DFT results

compound	space group	theory	remark	result
GaCo2Y6	Immm, #71	DFT (r2SCAN)	metallic, and in good metals electrons carry most of the heat	ratio of bulk modulus to shear modulus 1.79; speed of sound (longitudinal) 4.17 km/s; transverse speed of sound 2.36 km/s; average sound velocity 2.62 km/s; θD 267 K; κph,min 0.58 W m-1 K-1
Mo3WTe4S4	P-6m2, #187	r2SCAN+rVV10	-	plasma energy 0.63 eV; rms band velocity at the Fermi level 1.81 ×10⁵ m/s; ρλ 253 ×10⁻¹⁶ Ω m²; ωp,min 0.01 eV; ωp,max 0.77 eV; ρλ along the most favorable axis 169 ×10⁻¹⁶ Ω m²